DFT results

According to MPB, on r2SCAN with the gap of HSE06, Hf2SnO6 (space group Pbcn) (gap: HSE06) has a shortest wavelength with anomalous dispersion in a waveguide of 536 nm.
According to MPB, on r2SCAN with the gap of HSE06, AlSiS3 (space group R-3) has a shortest wavelength with anomalous dispersion in a waveguide of 609 nm.
According to MPB, on r2SCAN with the gap of HSE06, 2H-CuScO2 (space group P63/mmc) has a shortest wavelength with anomalous dispersion in a waveguide of 773 nm.
According to MPB, on r2SCAN with the gap of HSE06, LiScP2S6 (space group P-31c) has a shortest wavelength with anomalous dispersion in a waveguide of 680 nm.